Calculated properties

Si0.5Ge0.5(100)-(2×1), with one Cl on each dimer atom, Mg atom (in C5H5Mg; bonded to 5 C, and to 2 Cl of the surface) of reacted MgCp2 (turned into C10H10ClMg (with Cl from the slab, on Cl and Si)), coverage 0.82 per nm²; HSE06 ΔSCF on r2SCAN+rVV10 geometries (remark: not checked against measurements; one random arrangement of the alloy; other products may be lower); Mg 2p3/2 BE shift referenced to Mg bonded to 10 C in the free bis(cyclopentadienyl)magnesium molecule: -0.32 eV
clean MgO(100) surface, surface Mg atom (bonded to 5 O, and to O of the adsorbate; 0.1 Å above the adsorbate-free surface's top heavy atom) beside intact adsorbed iPrOH, adsorbed at a surface density of 0.71 × 10¹⁴ per cm²; PBEsol ΔSCF on r2SCAN+rVV10 geometries; E$_B$(Mg 2p3/2) − E$_B$(substrate Mg 2p3/2): 0.53 eV